Compound; Symmetry; Case; Method; Cubic forces at classical thermal displacements percent of harmonic; Four phonon percent of heat carrying phonons scattering; Tunnelling percent of conductivity
Ba₂GeN₂; #64; at 300 kelvin; r2SCAN; 23; 14; 17
Sr₂BN₂Cl; #62; at 600 kelvin; r2SCAN; 24; 25; 26
tetragonal Nb₄N₃; -; at 300 kelvin; r2SCAN; 14; 40; 1
BiAl2SbO8; Cmmm; at 300 K; r2SCAN; 12; 3; 1
Cu2Al2Se3S; C2; at 600 K; r2SCAN; 29; 23; 6
Sr₃BiRhO₆; #167; at 600 kelvin; r2SCAN; 22; 9; 28
ZnPt₃O₆; #65; at 300 kelvin; r2SCAN; 12; 11; 1
wurtzite BeTe; -; at 300 kelvin; r2SCAN; 17; 10; 0.00
PbMn2SnO8; Cmmm; at 600 K; r2SCAN+U; 19; 13; 6
CuBSeS; #9; at 600 kelvin; r2SCAN; 22; 10; 6
high-pressure clinoenstatite (MgSiO₃); -; at 300 kelvin; r2SCAN; 13; 6; 5
BaMnO₂Br; #63; at 300 kelvin; r2SCAN+U; 18; 17; 4